Calculated properties

r2SCAN meta-GGA run on tetragonal Tl₄LiF₅ (I4/m, no. 87) finished: formation energy from the elements = -2.13 eV per atom
r2SCAN meta-GGA run on monoclinic Pd₄Ti₂ZrSb₄ (Pm, no. 6) finished: formation energy from the elements = -0.63 eV per atom
r2SCAN+rVV10 run on alpha-O₂AuF₆ finished: formation energy from the elements = -0.79 eV per atom
r2SCAN meta-GGA run on monoclinic Na₃LiC₂O₆ (C2/m, no. 12) finished: formation energy from the elements = -1.90 eV per atom